Calculated properties

[r2SCAN+rVV10] As2Te3 in P21/c, (010) surface: γ_surf = 0.20 J/m²
[r²SCAN] Cu₄S₃ in R3̄m, (011̄5) slab: γ_surf = 0.36 J/m²
[r²SCAN] Y₇LaO₁₂ in C2/c, (211̄) slab: γ_surf = 1.00 J/m²
[r²SCAN] AlCoSr₂O₅ in Ima2, (110) slab: γ_surf = 0.98 J/m²
[r²SCAN] Be2BPN4 in Pc, (230) surface: γ_surf = 1.64 J/m²
[r2SCAN+rVV10] Pd₂RuLa₃Li₃ in P6̄2m, (0001) slab: γ_surf = 0.91 J/m²
[PBEsol] pyrochlore Y2Ge2O7 in Fd-3m, (211) surface: γ_surf = 1.74 J/m²
[r2SCAN+rVV10] ScCdYTe₄ in Imma, (011) slab: γ_surf = 0.58 J/m²
[r²SCAN] MgLaNaTeO₆ in Pc, (112̄) slab: γ_surf = 1.35 J/m²
[r²SCAN] Fe₃Mn₂ in C2/c, (010) slab: γ_surf = 2.04 J/m²
[r²SCAN] Zr2Fe3Ni in P63/mmc, (11-20) surface: γ_surf = 2.26 J/m²
[r²SCAN] Ag2GaO4 in I41/amd, (112) surface (remark: perhaps lowered by a distortion): γ_surf = 0.62 J/m²